Simulation summary

| Compound | Space group | System | Theory | Remark | Result |
|---|---|---|---|---|---|
| bare cubic TaN(100), distorted | - | surface N atom (bonded to 5 Ta, and to Si of the adsorbate; 0.4 Å below the adsorbate-free surface's top heavy atom) beside reacted SiH4 (split into SiH2 (on N and Ta) and 2 × H (on Ta)), coverage 0.65 per nm² | r2SCAN+rVV10 | the thin slab distorts; the surface is metastable, as it has a lower form; other products may be lower | shortest bond length N-Ta 2.28 Å; longest bond length N-Ta 2.31 Å; bond length N-Si (to the adsorbate) 1.86 Å |
| OH- and H-passivated Si(100)-(2×1) with one of each on every dimer and the OH groups lined up on a single side of the row | - | HfCl4 adsorbed, simulation cell cross-section 1.18 nm² | transition-state theory on optB88-vdW//r2SCAN+rVV10 | not checked against measurements | Arrhenius activation energy of molecular desorption (250 °C) 1.11 eV; log10 of the rate constant of molecular desorption in s⁻¹ (150 °C) 4.3; log10 of the rate constant of molecular desorption in s⁻¹ (250 °C) 6.9; log10 of the rate constant of molecular desorption in s⁻¹ (350 °C) 8.6; log10 of the rate constant of molecular desorption in s⁻¹ (450 °C) 9.8 |
| interstitial O₂ molecule in amorphous In-Ga-Zn oxide (In:Ga:Zn = 1:4:1) | - | vs. gas-phase O₂, Fermi level set to the CB edge, site by a void, relaxed structure for q = 0: triplet O₂, zero metal coordination on each O | HSE06 (relaxed in HSE06) | a learned potential made the glass; not checked against measurements, and a related check on crystals missed; without dispersion; one site in one model | formation energy (charge 0) 0.90 eV; formation energy (charge -1) -0.08 eV; formation energy (charge -2) -0.77 eV |
| α-aluminum(III) oxide | R-3c, rhombohedral | Ta dopant on an Al site | DD-RSH-CAM | - | distance from the Ta atom to its nearest neighbour, O (charge +2) 1.90 Å; displacement of the Ta atom from the lattice site (charge +2) 0.03 Å; distance from the Ta atom to its nearest neighbour, O (charge +1) 1.90 Å; displacement of the Ta atom from the lattice site (charge +1) 0.07 Å; distance from the Ta atom to its nearest neighbour, O (charge 0) 2.03 Å; displacement of the Ta atom from the lattice site (charge 0) 0.06 Å |
| InGaZnO₄ (amorphous, quench rate = 3 K/ps) | - | Ga atom (neighbours O at 1.81, 1.84 and 1.92 Å; H at 1.64 Å; nearest metal Zn at 3.05 Å; 1.64 Å from the defect) at an O vacancy holding two H (charge 0; as two H on metals; the missing O was bonded to 1 In, 1 Ga and 2 Zn; nearest metals Ga at 1.9 Å, Zn at 2.2 Å, In at 2.4 Å, Zn at 2.5 Å and Ga at 3.5 Å) | r2SCAN | such values missed their lab check; a learned potential made the glass | quadrupole coupling C_Q of ⁷¹Ga -15.0 MHz; field-gradient asymmetry η 0.28 |
| gaseous Fe(CO)5 | - | name: pentacarbonyliron | PBE0-D3(BJ)//ωB97X-D3(BJ) | not checked against measurements; the double hybrid and the other functionals disagree | vertical ionization energy 8.44 eV; adiabatic electron affinity 0.82 eV; anion vertical detachment energy 2.13 eV |
| SiH2(CH3)2 adsorbed on Mo(110) | - | - | detailed balance with unit sticking on rev-vdW-DF2 | this method missed its lab check on binding energies; some starts fell apart, so it may be short-lived | log10 of the desorption rate constant in s⁻¹ (200 °C) -5.8; log10 of the desorption rate constant in s⁻¹ (300 °C) -1.9; log10 of the desorption rate constant in s⁻¹ (400 °C) 0.9 |
| amorphous Si₃N₄, surface groups: 4.3 NH₂/nm² + 4.3 NH/nm² | - | reaction BuNH2 → C4H11N* (in which the surface's N-Si bond parts; BuNH2 = butylamine), simulation cell cross-section 1.16 nm² | optB88-vdW//r2SCAN+rVV10 | not checked against measurements; its edge-sharing tetrahedra may be unusually reactive; one patch of a glass that a learned potential made; other bonds change too; the slab has a lower form | reaction energy (from the separated reactants to the adsorbed products, with the surface annealed) -1.52 eV |
| Ge-doped polar orthorhombic (Pca2_1) ZrO₂ with Ge on 6.25% of the cation sites and uncompensated vacancies on 3.12% of the O sites | - | stress-free, one SQS (Zr₃₀Ge₂O₆₂), homogeneous switching, polar layers become spacers and spacers become polar | r2SCAN+rVV10 | - | mean travel of the anions relative to the cations 0.480 Å; effective charge of an anion over its travel -1.95 e |
| uncovered (111) face of rhodium | - | surface Rh atom (bonded to 9 Rh, and to O of the adsorbate; level with the adsorbate-free surface's top heavy atom) beside intact adsorbed RuO4, adsorbed at an areal density of 1.01/nm² | RPBE ΔSCF on r2SCAN+rVV10 geometries | its lab check passed, but had no case like this; partly dissociated, with a bond stretched by over 18%; at best metastable, as a reacted form is lower | core-level Rh 3d5/2 binding energy (from the Fermi level, calibrated to one measured line) 306.77 eV; core-level Rh 3d5/2 binding-energy shift (relative to the substrate's own line) -0.45 eV |
| polar Pca2₁ HfO₂ containing Y on 12.5% of cation sites together with compensating O-site vacancies on 3.12% of O sites | - | ε_biax = 0%, (001) film, one Hf₂₈Y₄O₆₂ SQS, monodomain, axes: 1 long, 3 along P (P = 0 in fluorite) | PBEsol | not checked against measurements | piezoelectric constant d33,f of a clamped film (along its normal) -1.70 pm/V |
| the gas-phase silylation Rh(C2H4)2Cp + SiH4 → Rh(C2H4)2(SiH3) + CpH | - | - | ωB97M-V//ωB97X-D3(BJ) | not checked against measurements | reaction enthalpy at 298 K 106.6 kJ/mol; Gibbs energy of reaction at 100 °C and 1 bar 92.5 kJ/mol; Gibbs energy of reaction at 200 °C and 1 bar 88.4 kJ/mol; Gibbs energy of reaction at 300 °C and 1 bar 84.2 kJ/mol; Gibbs energy of reaction at 400 °C and 1 bar 80.0 kJ/mol |
| extra F atom at the dangling bond of a C atom bound to three Si atoms near the interface of SiO₂ on the (0001) and (000-1) faces of 4H-SiC | - | 4H-SiC(000-1) C-face/SiO₂, interface no. 2, 0.9 Å on the semiconductor side | r2SCAN | one site in one model; the site was built around H, so may be tight; a lower structure may be missing; not checked against measurements | binding energy (positive if bound) relative to interstitial F 7.3 Å into the 4H-SiC (Fermi level at the VBM of 4H-SiC) 3.85 eV; binding energy (positive if bound) relative to interstitial F 7.3 Å into the 4H-SiC (Fermi level at mid-gap of 4H-SiC) 3.93 eV; binding energy (positive if bound) relative to interstitial F 7.3 Å into the 4H-SiC (Fermi level at the CBM of 4H-SiC) 1.47 eV |
| LuNi4B | P6/mmm | r2SCAN structure | LAK + Boltzmann transport with a constant mean free path | not checked against measurements | transverse orbital magnetoresistance Δρ/ρ (averaged over three axes, with field times mean free path at 100 T nm) 2.9 %; transverse orbital magnetoresistance Δρ/ρ (averaged over three axes, with field times mean free path at 1000 T nm) 57 %; longitudinal orbital magnetoresistance Δρ/ρ (averaged over three axes, with field times mean free path at 100 T nm) 1.6 %; longitudinal orbital magnetoresistance Δρ/ρ (averaged over three axes, with field times mean free path at 1000 T nm) 27 % |
| copper dialuminide (CuAl₂) | I4/mcm, tetragonal | Al self-interstitial | RPBE | not checked against measurements; its lowest form is Al on Cu's site plus Cu interstitial | effective formation energy (stoichiometric crystal at 300 °C) 1.29 eV; binding energy (positive if they attract) (Al on Cu's site and Cu interstitial) 0.30 eV |
| wurtzite AlN with Sc on 41.7% of the cation sites, with the dopants filling adjacent basal planes in turn | - | stress-free, Al28Sc20N48 cell | PBEsol | - | lattice constant a 3.273 Å; lattice constant c 5.141 Å |